Simulation summary

compound; symmetry; lab value; method; result
RuBr₄ (ruthenium tetrabromide); #10; -; r2SCAN+rVV10; E(VB) − E(VB−1) in the spin channel of the valence-band maximum 0.00 eV
C17H14N4S; P21; -; HSE; "calculated Eg^dir 2.82 eV; calculated band gap with SOC 2.82 eV"
Ba6Pt2Zn; P-31m; -; r²SCAN; magnetization M 0.0 μB per atom
CuBSe2; Pna21; -; r²SCAN; "me* (DOS) 1.4 m0; effective DOS Nc (T = 300 K) 4.1e+19 cm⁻³; CB1–CB2 separation 0.33 eV; effective mass of a hole (m*h) 0.52 m0; effective hole mass for density of states calculations 0.68 m0; NV (300 K) 1.4e+19 cm⁻³"
Tl2InPaCl8; P2/m; -; r2SCAN+rVV10; "mean Bader effective charge QB of Tl 0.75 e; mean Bader effective charge QB of In 0.84 e; mean Bader effective charge QB of Pa 2.65 e; mean Bader effective charge QB of Cl -0.62 e"
Sc₃MgFe₈; #160; -; r²SCAN; mean atomic volume 15 Å³/atom
Ta₆Mn₇; #166; -; r²SCAN; mean atomic volume 15 Å³/atom
Ru₂TaSn; #139; -; r²SCAN; compression modulus 236 GPa
Sn₂AsSe₄; #9; -; r2SCAN+rVV10; "plasma frequency 1.22 eV; rms band velocity at the Fermi level 3.65 ×10⁵ m/s; interconnect figure of merit ρλ 124 ×10⁻¹⁶ Ω m²; lowest Drude plasma frequency 0.90 eV; maximum plasma frequency 1.50 eV; ρλ along the most favorable axis 87.6 ×10⁻¹⁶ Ω m²"
C8H12O2S; P21; -; r2SCAN+rVV10; "effective mass of holes in the b direction 16 m0; effective mass of holes in the a direction 39 m0"
CaHf₄N₅; #166; -; r²SCAN; "Hf 5d orbital occupancy per atom 2.3; mean energy of the filled hafnium 5d states measured from the Fermi level -4.76 eV; N 2p orbital occupancy per atom 4.2; mean energy of the filled nitrogen 2p states measured from the Fermi level -5.15 eV"
Pd₂Bi; #63; Pd2Bi (B8_1, P63/mmc): band gap 0 eV (a metal, no gap); r²SCAN; calculated band gap with SOC 0.00 eV
K₂UCl₄F₂; #2; -; r2SCAN+U; "NV (300 K) 7.8e+20 cm⁻³; E(VB) − E(VB−1) in the spin channel of the valence-band maximum 0.12 eV; separation of the valence-band edges of the two spin channels 1.58 eV"
MnFe₃Sn₂(PO₄)₆; #146; -; r2SCAN+U; "absolute local spin moment on Mn including SOC 4.12 μB; net spin magnetic moment including spin–orbit interaction 1.00 μB per formula unit"
ordered SrSe₀.₂₅S₀.₇₅; #12; -; r2SCAN+rVV10; ΔE(VB1–VB2) 0.00 eV
SrCaFeSnO₆; #216; -; r2SCAN+U; "CIE L* 32; CIELAB a* (+ red, − green) 6; color parameter b* -17; C* 18"
TbAl₃(BO₃)₄ (terbium aluminum borate); #155; -; r²SCAN; "Tb 5d orbital occupancy per atom 1.1; centre of gravity of the occupied Tb 5d states with respect to the top of the valence band -3.14 eV; Al 3p orbital occupancy per atom 0.7; centre of gravity of the occupied Al 3p states with respect to the top of the valence band -4.48 eV; B 2p orbital occupancy per atom 1.0; centre of gravity of the occupied B 2p states with respect to the top of the valence band -4.72 eV"
Th₃Tl₅; #63; -; r²SCAN; "thorium 6d density of states at the Fermi energy per eV per thorium atom 0.64; thorium 5f density of states at the Fermi energy per eV per thorium atom 0.26; thallium 6s density of states at the Fermi energy per eV per thallium atom 0.028; thallium 6p density of states at the Fermi energy per eV per thallium atom 0.24"
chalcopyrite CaGeN₂; -; -; r2SCAN shifted to the HSE06 gap; "direct optical absorption onset E_onset at 1 μm⁻¹ 4.10 eV; calculated absorption onset energy minus bandgap 0.07 eV; direct optical absorption onset E_onset at 10 μm⁻¹ 5.31 eV; optical absorption coefficient for vertical transitions at a wavelength of 589 nm 0.00 per μm; theoretical maximum power conversion efficiency of a 0.5 μm thick solar cell from direct absorption 0.0 %"
ordered Cs₁.₅RbK₀.₅As; #156; -; HSE; "calculated Eg^dir 0.74 eV; calculated band gap with SOC 0.47 eV"
PtBi3Te; P21/m; -; r2SCAN+rVV10; "CIE L* 82; CIELAB a* (+ red, − green) 3; color parameter b* -2; C* 4"
Sc2B3C2; Cmmm; -; r²SCAN; "mean Bader effective charge QB of Sc 1.67 e; mean Bader effective charge QB of B 0.68 e; mean Bader effective charge QB of C -2.69 e"
La2AuGa7; P-4m2; -; r²SCAN; "spectral width of the indefinite-permittivity range 0.00 eV; mean imaginary dielectric constant ε₂ due to interband transitions at wavelengths of 800 to 2500 nm 53"
BaCoGa₆; #123; -; r²SCAN; mean atomic volume 19 Å³/atom